{"formula": "ZrPd9In2", "sg": "P4/mmm, #123", "xc": "r2SCAN", "closest Pd–In contact distance [Å]": 2.81, "NN Pd–Pd separation [Å]": 2.81, "closest Zr–Pd contact distance [Å]": 2.81}
{"formula": "LaMnAl11O19", "sg": "P63mc, #186", "xc": "r2SCAN+U shifted to the HSE06 gap", "threshold energy for direct absorption of 1 per micrometer [eV]": 6.90, "computed energy difference ΔE (absorption onset minus band gap) [eV]": 1.78, "threshold energy for direct absorption of 10 per micrometer [eV]": 7.16, "direct optical absorption coefficient α at λ = 589 nm [per μm]": 0.00, "photovoltaic efficiency limit of a 0.5 μm film from direct optical transitions [%]": 0.0}
{"formula": "Na3NiPd2O6", "sg": "C2/m, #12", "xc": "r2SCAN+U", "convex hull distance ΔE_hull [meV per atom]": 37, "theoretical density [g/cm^3]": 5.56}
{"formula": "PdAg3", "sg": "Pmmn", "xc": "r2SCAN", "Pd 4d PDOS per atom integrated over occupied states": 9.6, "DOS-weighted average of E − EF over occupied Pd 4d states [eV]": -2.09, "Ag 4d PDOS per atom integrated over occupied states": 9.9, "DOS-weighted average of E − EF over occupied Ag 4d states [eV]": -4.55}
{"formula": "Cs3Sc2CrTe6", "sg": "C2/m, #12", "xc": "r2SCAN+rVV10", "absolute value of the spin moment μS at the Cr site (SOC included) [Bohr magnetons]": 3.24, "total spin moment (SOC included) [μB per formula unit]": 3.01}
{"formula": "CuSbS3", "sg": "R-3, #148", "xc": "r2SCAN+rVV10", "dE_g/dP [meV/GPa]": 39.6, "computed change in band gap per unit volumetric strain [eV]": -1.29, "computed aV (lowest direct gap) [eV]": -1.67, "B [GPa]": 32.6}
{"formula": "Cu2Ag3Zn7", "sg": "P2/m, #10", "xc": "r2SCAN", "avg. Bader charge (Cu) [e]": -0.10, "avg. Bader charge (Ag) [e]": -0.24, "avg. Bader charge (Zn) [e]": 0.13}
{"formula": "Ce2Br5Cl", "sg": "Pm, #6", "xc": "HSE06", "computed band gap Eg [eV]": 4.38}
{"formula": "ZrMnP", "sg": "P21/m, #11", "xc": "r2SCAN", "computed band gap Eg [eV]": 0.00}
{"formula": "NaLiTlSb", "sg": "F-43m, #216", "xc": "HSE06", "computed band gap Eg [eV]": 0.71}
{"formula": "WMo3Fe8", "sg": "P3m1, #156", "xc": "r2SCAN", "logarithmic volume derivative of the magnetic moment": 0.96, "B [GPa]": 206}
{"formula": "C18H9BO3", "sg": "C2/c, #15", "xc": "r2SCAN+rVV10", "C 2p PDOS per atom integrated over occupied states": 2.8, "occupied C 2p band center relative to the valence band maximum [eV]": -5.01, "H 1s PDOS per atom integrated over occupied states": 0.7, "occupied H 1s band center relative to the valence band maximum [eV]": -6.07, "B 2p PDOS per atom integrated over occupied states": 1.9, "occupied B 2p band center relative to the valence band maximum [eV]": -3.53}